| Compound | System | Theory | Remark | Bader charge of C (ground state) [e] | Bader charge of C (with the core hole, counting its charge) [e] | Adsorbate's gain of Bader electrons with the core hole (which overstates the charge transfer) | Range of the initial-state C 1s shifts over the like atoms (highest less lowest) [eV] |
|---|---|---|---|---|---|---|---|
| pristine (001) facet of m-HfO$_{2}$ | C atom (in C4H10Al; bonded to 3 H and C; one of 2 alike) of reacted AlEt3 (split into C4H10Al (on Hf and O) and C2H5 (on Hf)), coverage 0.95 per nm² | r2SCAN on r2SCAN+rVV10 geometries | the surface is metastable, as it has a lower form; other products may be lower | 0.08 | -1.05 | 0.12 | 0.07 |